First-principles data

Task: estimate the r²SCAN+rVV10 result for HfOS [P213].
Answer: net spin moment 0.00 μB/atom